First-principles data

With PBE+D3(BJ), we obtain for MgO$_2$Zn [R-3m] (-1% equibiaxial strain in (0001)) an energy difference ΔE with respect to the unstrained lattice of 2.549 meV/atom and a half-trace of the in-plane stress tensor (compression negative) of -3.674 GPa.